Q: What does PBEsol give for LaIr$_2$B$_2$N (space group Fmmm)?
A: The DOS near E$_F$ (about ±0.4 eV) is 0.203 states/eV per atom.

Q: What does r2SCAN+SOC give for Sc$_2$NiAl$_8$ (space group P4/mmm)?
A: The DOS near E$_F$ (about ±0.4 eV) is 0.293 states/eV per atom.

Q: What does HSEsol give for Sc3ZnO (space group Pm-3m)?
A: The DOS near E$_F$ (about ±0.4 eV) is 0.339 states/eV per atom.

Q: What does r2SCAN+D4 give for LaAgCuZn$_3$ (space group Amm2)?
A: The DOS near E$_F$ (about ±0.4 eV) is 0.465 states/eV per atom.

Q: What does PBEsol give for Hf$_6$Al$_3$CN$_2$ (space group C2/m)?
A: The DOS near E$_F$ (about ±0.4 eV) is 0.319 states/eV per atom, the VRH shear modulus G is 99.00 GPa, the Young's modulus (Voigt–Reuss–Hill average) is 244.4 GPa, the Γ-point frequency of the computational cell's topmost phonon branch is 645.5 cm-1, the polycrystalline Poisson's ratio ν (Hill average) is 0.235 and the longitudinal acoustic velocity (polycrystalline average) is 5.212 km/s.

Task: estimate the BEEF-vdW result for ZrPtSe$_2$Te$_2$ (space group Pm).
Answer: DOS near E$_F$ (about ±0.4 eV) 0.233 states/eV per atom

Task: estimate the PBEsol result for Pd$_3$Pt$_2$AuIn$_6$ (space group Immm).
Answer: DOS near E$_F$ (about ±0.4 eV) 0.325 states/eV per atom and Γ-point frequency of the computational cell's topmost phonon branch 165.8 cm-1

Task: estimate the r2SCAN result for La2GdPb9 (space group P-3m1).
Answer: DOS near E$_F$ (about ±0.4 eV) 0.634 states/eV per atom, spin polarization near the Fermi level -3.01 %, Γ-point frequency of the computational cell's topmost phonon branch 115.7 cm-1, maximum local spin moment 7.194 μ_B and energy relative to the composition-weighted average of GdPb$_3$ and LaPb$_3$ in their Pm$\bar{3}$m forms -1.295 meV/atom